First-principles data

With r2SCAN+D3(BJ), we obtain for Sc4W3S (space group Cmmm) an electronic density of states near the Fermi level (within about 0.2 eV) of 0.683 states/eV per atom.